First-principles data

According to r2SCAN with HSE06 band edges, O on N's site in Mg2GaPN4 (Pmn21) (site 2a at 0 0.66 0.67, in the growth that favours it most) has an E_form (EF at midgap) of 0.89 eV. According to r2SCAN+rVV10, Sr6IrPd (C2/m) has a D(EF) with spin-orbit interaction of 0.56 per eV per atom. At the r2SCAN level, UMoC2(102) surface (Pnma) (top layer U, then C, U and MoC2) shows an E_vac − EF of 3.0 eV. According to r2SCAN, CaPt2Al2(001) surface (I4/mmm) (top layer Pt, then 2 Al) has an E_vac − EF of 4.3 eV.